Computed values

When the 78 O atoms in amorphous ternary oxide containing indium and zinc in a mole ratio of 1 to 5 (defect-free, quenched sample 2) is calculated with r2SCAN with semicore states (remark: such values missed their lab check; a learned potential made the glass), the mean size of the quadrupole coupling C_Q of ¹⁷O (over all) is 2.31 MHz, the mean size of the quadrupole coupling C_Q of ¹⁷O (over the 73 bonded to 4 metals) is 2.30 MHz and the mean size of the quadrupole coupling C_Q of ¹⁷O (over the 4 bonded to 5 metals) is 1.97 MHz.